BeCd4Se4S [I-4, no. 82] / mTASK / conduction-band effective mass: 0.19 m_0
ZrPt6Sn [P4/mmm, no. 123] / DFT (r2SCAN) / density of states within about 0.4 eV of the Fermi energy: 0.296 states/eV per atom
SrMg2Rh2(100) slab [P4/mbm, no. 127], 11.6 Å thin film / optB88-vdW (remark: doubtful: it includes the strain energy of another functional's geometry) / surface energy: 1.61 J m⁻²
Y4Rh3Bi8 [P-4m2, no. 115], neutral Y_Bi (site 2 of 4), 30-atom supercell / hybrid DFT (HSE06) (remark: doubtful) / density of states within about 0.4 eV of the Fermi energy: 0.546 states/eV per atom
Cu2ZnSnS4 [Pmn21, no. 31], Si_Sn, substituted fraction x = 1/4 / hybrid DFT (HSE06) / calculated largest energy gap near the Fermi level: 1.573 eV / calculated gap between the highest occupied and lowest unoccupied levels: 1.573 eV
CaLaInGa(110) slab [F-43m, no. 216], 10.7 Å thin film / vdW-DF / work function φ: 2.51 eV
Ti2In [I4/mmm, no. 139] / DFT (PBEsol) / density of states within about 0.4 eV of the Fermi energy: 0.996 states/eV per atom
TaWSi4 [P4/mmm], (110) surface, 6.8 Å film / hybrid DFT (HSE06) / calculated E_g: 0.00 eV